{"formula": "AgPbCuO4", "sg": "Imma", "xc": "r2SCAN", "electron density of states mass [m_e]": 4.4, "effective density of conduction states at 300 K [per cm³]": 2.3e+20, "distance to the next conduction band [eV]": 0.00, "hole mass [m_e]": 1.6, "hole density of states mass [m_e]": 3.3, "effective density of valence states at 300 K [per cm³]": 1.5e+20}
{"formula": "Li4Be3(PO4)3Br", "sg": "P-43n", "xc": "r2SCAN", "elastic constant (C11) [GPa]": 123, "elastic constant (C12) [GPa]": 48.4, "elastic constant (C44) [GPa]": 54.2}